Calculated properties

When a chromium substitutional on aluminum in Al$_2$SbAs (P$\bar{4}$m2, tetragonal) (alloy with ordered site occupancies) is calculated with HSE (remark: this method missed its lab check), the highest stable charge is 0.00 e and the lowest stable charge is -1 e.
We ran DD-RSH-CAM on an interstitial gold atom in MgZn$_7$Se$_8$ (F$\bar{4}$3m, cubic) (alloy with ordered site occupancies) (remark: a lower state may be missing; this method missed its lab check) and found that its highest stable charge is 1 e and its lowest stable charge is -1 e.
We ran HSE on an interstitial tantalum atom in cubic La$_2$O$_3$ (remark: a lower state may be missing; this method missed its lab check) and found that its highest stable charge is 5 e and its lowest stable charge is -1 e.
We ran HSE on a rhenium substitutional on copper in cuprite Cu$_2$O and found that its highest stable charge is 1 e and its lowest stable charge is -1 e.